With RPBE//r²SCAN+rVV10, we obtain for the etch step (*O)2SiF2 + PF3(g) → (*O)SiF3 + *OPF2 (PF3 breaking the Si-O back bond) on hydroxylated α-quartz SiO₂(0001) (9.7 geminal silanols/nm²) (simulation box with 1.44 nm² in-plane area) (remark: r2SCAN+rVV10 missed its lab check on barriers) an activation energy from the adsorbed state of 3.82 eV, a ΔE_TS vs. isolated reactants of 3.92 eV, a reverse activation barrier of 0.75 eV and an overall energy barrier (largest rise from any state to a later one) of 3.92 eV.

With ωB97M-V//r²SCAN+rVV10, we obtain for the reaction O-[C5H13O2Si]* + Hf(OtBu)4 → O-Hf(OtBu)3* + [C5H13O2Si]OtBu* (Hf(OtBu)4 = tetrakis(tert-butoxo)hafnium) at a full inhibitor layer of trimethoxy(propyl)silane (bound by Si(nPr)(OMe)3 + H* → SiC5H13O2* + CH4O; 2.5 per nm²), less one molecule per cell, on amorphous HfO2 with 6.7 OH per nm² (1.19 nm² cell) (remark: not checked against measurements; an unconfirmed saddle; crowded by its periodic images; one patch of a glass that a learned potential made) an activation barrier from the adsorbed state of 1.40 eV.

With rev-vdW-DF2//r²SCAN+rVV10, we obtain for the reaction Si3H8(g) + H* → SiH3* + Si2H6(g) (exchange with a surface group; the molecule's Si atom gives one of its own H atoms to the leaving group, and takes the surface's) at a surface Si atom on Si(001)-(2×1)-H surface, one Ge atom located just below the surface reaction site (slab model with a 2.36 nm² lateral cell) (remark: not checked against measurements; a higher saddle may lie on the way; a lower path may exist) an activation energy from the adsorbed state of 1.75 eV, an energy of the transition state above the separated reactants of 1.30 eV, an E_b,rev referenced to the adsorbed products of 1.87 eV and an overall energy barrier including desorption (largest rise from any state to a later one) of 1.75 eV.

Calculations on the etch step *Au + *Br → AuBr(g) (the Au is an adatom, and takes Br from the terrace) on Au(111) with 0.9 Br per nm² on its terrace (1.16 nm² cell) with rev-vdW-DF2//r²SCAN+rVV10 (remark: not checked against measurements; a higher saddle may lie on the way; another form of the site takes a further ligand with no barrier; the saddle may be that of another motion) yield a forward activation energy of -0.01 eV, a reverse barrier height referenced to the adsorbed products of 0.24 eV and an overall barrier including desorption (largest rise from any state to a later one) of 2.33 eV.

With r²SCAN+rVV10, we obtain for the reaction MoOCl4 → MoOCl3* + Cl* on bare amorphous Al₂O₃ substrate (1.11 nm² of surface per supercell) (remark: this method missed its lab check on barriers; one patch of a glass that a learned potential made; the adsorbed molecule has a nearly broken bond) an activation barrier from the adsorbed state of 0.95 eV.

Calculations on the reaction O-H* + RuCpEt(CO)2 → O-RuEt(CO)2* + CpH (RuCpEt(CO)2 = dicarbonyl(cyclopentadienyl)(ethyl)ruthenium) on β-Si₃N₄(0001) surface with OH and NH densities of 6.0 and 6.0 nm⁻², respectively (1.50 nm² of surface per supercell) with r²SCAN+rVV10 (remark: this method missed its lab check on barriers; the slab has a lower form) yield an activation barrier from the adsorbed state of 1.64 eV and a saddle-point energy relative to the isolated reactants of 0.90 eV.

With RPBE//r²SCAN+rVV10, we obtain for the reaction RuCp2 → Ru(C5H5)* + C5H5* (dissociative adsorption) on pristine TiN(100) surface (slab model with a 1.16 nm² lateral cell) (remark: r2SCAN+rVV10 missed its lab check on barriers; a barrierless path may exist; a higher saddle may lie on the way; its electronic state is in doubt; the saddle covers only a later part of the step) an activation energy from the adsorbed state of 2.03 eV and an overall energy barrier (largest rise from any state to a later one) of 2.36 eV.

Calculations on the reaction SiH2Cl2(g) → SiHCl2* + H* (dissociative adsorption; SiHCl2 goes to the Ge rest atom and H to the Ge adatom) at an adatom and the nearest rest atom (bare Ge and bare Ge) on unpassivated Ge(111)-2×2 surface with germanium adatoms (slab model with a 1.66 nm² lateral cell) with r²SCAN+rVV10 (remark: this method missed its lab check on barriers) yield an activation energy from the adsorbed state of 0.62 eV, an energy of the transition state above the separated reactants of 0.24 eV, a barrier for the reverse reaction of 0.52 eV and an overall energy barrier (largest rise from any state to a later one) of 0.62 eV.

Calculations on the reaction SiH4 → SiH3* + H* (opening one of the surface's Si-Si bonds) on Si(110), with one H on each top Si atom (1.25 nm² cell) with HSE06-D3(BJ)//r²SCAN+rVV10 (remark: r2SCAN+rVV10 missed its lab check on barriers) yield an activation barrier from the adsorbed state of 2.57 eV and a saddle-point energy relative to the isolated reactants of 2.35 eV.

Calculations on the reaction B-C + NH3 → B-NH2 + H-C of one molecule with one B-C bond in amorphous Si₂₈B₂₄N₅₄C₈H₁₀ cell representing SiBCN with 8 at.% H (avg. over 3 typical bond sites) with r²SCAN+rVV10 (remark: barely checked against measurements; the glass is a bond-switching model; this glass's gap and easiest reactions may be those of defects; probably about 0.2 eV too low, to judge by coupled cluster on molecules; at some sites it includes the molecule's move from another atom, where it may react more easily) yield an activation energy relative to the molecule's lowest-energy state next to the bond of 2.63 eV.

With r²SCAN+rVV10, we obtain for the reaction CH3* + H* → CH2* + H2(g) (elimination from an adsorbed fragment; the group's H leaves with the other site's H) at two neighbouring top atoms (C-CH3 and C-H) on 4H-SiC(000-1) slab with the remaining surface sites capped by H atoms (simulation box cross-sectional area: 0.98 nm2) (remark: not checked against measurements) a reaction barrier of 4.05 eV and a reverse activation barrier E_a,r with respect to the adsorbed products of 0.17 eV.

Calculations on the reaction CH3O3S* → CH3* + O3S* at a full inhibitor layer of methanesulfonic acid (bound by MeSO3H → CH3SO3* + ½ H2; 5.7 per nm²) on clean Ru(0001) (1.57 nm² of surface per supercell) with RPBE//r²SCAN+rVV10 (remark: r2SCAN+rVV10 missed its lab check on layers' densities and losses) yield a kinetic barrier of 1.34 eV.

With rev-vdW-DF2//r²SCAN+rVV10, we obtain for the reaction Hf(NMe2)4 → Hf(NMe2)3* + NMe2* (dissociative adsorption) on bare GaN(10-10) (0.99 nm² cell) (remark: r2SCAN+rVV10 missed its lab check on barriers; a higher saddle may lie on the way; crowded by its periodic images; other bonds change too) an activation energy from the adsorbed state of 0.56 eV, an energy of the transition state above the separated reactants of -3.53 eV and a barrier for the reverse reaction of 0.22 eV.

Calculations on the reaction O-H* + HfCpCl3 → O-Hf(C5H5)Cl2* + HCl (HfCpCl3 = trichloro(cyclopentadienyl)hafnium) on amorphous MoO₃ surface bearing 4.1 OH groups per square nanometer, a model of the native oxide on Mo metal (1.46 nm² of surface per supercell) with HSE06-D3(BJ)//r²SCAN+rVV10 (remark: r2SCAN+rVV10 missed its lab check on barriers; one patch of a glass that a learned potential made) yield an activation barrier from the adsorbed state of 0.48 eV and a saddle-point energy relative to the isolated reactants of -0.40 eV.

Calculations on the etch step *CuCl + *Cl → CuCl2(g) (the Cu is an adatom, and takes Cl from the terrace) on Cu(111) at a terrace loading of 1.1 Cl/nm² (periodic surface cell, 0.88 nm² in area) with rev-vdW-DF2//r²SCAN+rVV10 (remark: not checked against measurements; a higher saddle may lie on the way; the saddle may be that of another motion) yield a forward activation energy of 0.19 eV and a reverse barrier height referenced to the adsorbed products of 0.36 eV.

With r²SCAN+rVV10, we obtain for the reaction O-H* + CoCp(CO)2 → O-Co(CO)2* + CpH (CoCp(CO)2 = dicarbonyl(cyclopentadienyl)cobalt) on Cu2O(100) with 5.6 bridging OH per nm² (a model of copper's native oxide) (1.43 nm² cell) (remark: this method missed its lab check on barriers; its electronic state is in doubt) an activation barrier from the adsorbed state of 1.53 eV and a saddle-point energy relative to the isolated reactants of 0.74 eV.